First-principles data

According to HSE, CuFeCrO4 (P4122) has a largest magnitude of the magnetisation integrated over one Fe-centred atomic sphere of 4.04 Bohr magnetons, a largest magnitude of the magnetisation integrated over one Cr-centred atomic sphere of 2.45 Bohr magnetons, a largest magnitude of the magnetisation integrated over one Cu-centred atomic sphere of 0.73 Bohr magnetons and a largest magnitude of the magnetisation integrated over one O-centred atomic sphere of 0.18 Bohr magnetons.
According to r²SCAN, Sc4CoCu2 (Cmmm) has a per-atom electron population of the occupied Sc(3d) states of 1.9, a band center ε_3d − EF of occupied Sc states of -1.70 eV, a per-atom electron population of the occupied Co(3d) states of 7.9, a band center ε_3d − EF of occupied Co states of -1.90 eV, a per-atom electron population of the occupied Cu(3d) states of 9.6 and a band center ε_3d − EF of occupied Cu states of -3.63 eV.